DFT results

- HfZrO4 [Pc], substitutional W on the Hf site neighboring the Hf vacancy, polar orthorhombic phase, Hf and Zr in alternate (001) planes, charge -3, spin 1/2, about C1 symmetry, nucleus: Zr with 7 O at 2.03 to 2.26 Å, 3.42 Å from the atom with the most spin: PBEsol on HSE06 geometries (remark: not checked against measurements; the sign means little, as η is near 1) quadrupole coupling eQVzz/h of ⁹¹Zr -22.2 MHz
- Si(100)-(2×1), with one F on each dimer atom, C atom (in C5H2F6O2; bonded to 3 F and C; C-F 1.33 to 1.36 Å, C-C 1.54 Å) of reacted hexafluoroacetylacetone (enol) (inserted into a surface Si-Si bond), coverage 0.85 per nm²: HSE06 ΔSCF on r²SCAN+rVV10 geometries (remark: its lab check passed, but had no case like this; other products may be lower) core-level C 1s binding energy (from the vacuum level of the adsorbate-free surface, calibrated to one measured line) 298.06 eV
- reaction Pt(CH3)2(cod)(g) + 5/2 chd(g) → Pt(s) + 7/2 C6H6(g) + C2H4(g) + C2H2(g) + 11/2 H2(g), chd: 1,3-cyclohexadiene, cod: 1,5-cyclooctadiene: r²SCAN+rVV10//rev-vdW-DF2 (remark: this method missed its lab check, putting depositions too far uphill) electronic reaction energy 3.44 eV, reaction free energy with each gas at 1 bar (200 °C) -2.55 eV, reaction free energy with each gas at 1 bar (300 °C) -3.54 eV, reaction free energy with each gas at 1 bar (400 °C) -4.54 eV
- TiTaN2 [I4_1/amd], Be_i migration, chemically ordered alloy: optB86b-vdW on r²SCAN geometries (remark: not checked against measurements) migration barrier (along [100]) 1.65 eV, migration barrier (in all three dimensions) 1.76 eV, solution energy at the highest saddle (against bulk Be) 5.44 eV